DFT results

Within RPBE//rev-vdW-DF2, the reaction Ir(cod)(Cp)* → Ir(cyclo[CCH2CH2CHCHCH2CH2CH])(Cp)* + H* on Ir(111) precovered with 1.2 (Cp) per nm² (1.61 nm² cell, cod: 1,5-cyclooctadiene) (remark: the reactant is unbound in this method, so this means little) is found to have an activation energy from the adsorbed reactant of 1.01 eV.